{"formula": "amorphous indium gallium oxide with an atomic In:Ga ratio of 3:1", "case": "defect-free", "xc": "DFT (r2SCAN)", "remark": "such values missed their lab check; a learned potential made the glass", "per-sample mean magnitude of the ¹⁷O nuclear quadrupole coupling constant C_Q, averaged across 8 quenched samples [MHz]": 3.46, "¹⁷O NMR quadrupolar coupling C_Q (mean absolute value, minimum over 8 melt-quench models) [MHz]": 3.13, "largest site-averaged ¹⁷O C_Q magnitude among 8 quenched models [MHz]": 3.68, "1σ inter-sample scatter of the mean ¹⁷O NQCC magnitude, C_Q, over 8 quenched models [MHz]": 0.18, "mean size of the quadrupole coupling C_Q of ⁷¹Ga, mean over 8 quenched samples [MHz]": 16.2, "gallium-71 mean absolute C_Q (min of 8 quenched samples) [MHz]": 14.5}
{"formula": "non-crystalline In–Ga–Zn oxide with [In]:[Ga]:[Zn] = 1:3:6", "case": "84 O atoms, pristine, quenched model 6", "xc": "HSE06 on r2SCAN geometries", "remark": "such values missed their lab check; a learned potential made the glass", "¹⁷O C_Q magnitude averaged over all sites [MHz]": 3.71, "mean absolute ¹⁷O quadrupolar coupling constant C_Q over the 38 sites coordinated by 3 metal atoms [MHz]": 4.81, "mean absolute ¹⁷O quadrupolar coupling constant C_Q over the 46 sites coordinated by 4 metal atoms [MHz]": 2.80}
{"formula": "amorphous gallium zinc oxide with an atomic Ga:Zn ratio of 1:1", "case": "90 O atoms, pristine, quenched model 6", "xc": "DFT (r2SCAN)", "remark": "such values missed their lab check; a learned potential made the glass", "¹⁷O C_Q magnitude averaged over all sites [MHz]": 4.32, "mean absolute ¹⁷O quadrupolar coupling constant C_Q over the 66 sites coordinated by 3 metal atoms [MHz]": 4.91, "mean absolute ¹⁷O quadrupolar coupling constant C_Q over the 24 sites coordinated by 4 metal atoms [MHz]": 2.72}